CaGa4O7 [C2/c, no. 15] was studied in M06-2X, where its computed maximum gap around the Fermi energy equals 7.695 eV and its computed highest occupied to lowest unoccupied eigenvalue gap equals 7.695 eV.

Within HSEsol, a (11-20) film of Y2CF2 (about 7 Å thick (on the ordered crystal's own axes), with Lu for the outermost Y) is found to have a computed smallest direct gap of 1.988 eV.